{"formula": "Au6Si2O7", "sg": "C2/m", "xc": "MACE-MPA-0 (machine-learned potential)", "formation enthalpy [eV atom⁻¹]": -1.0}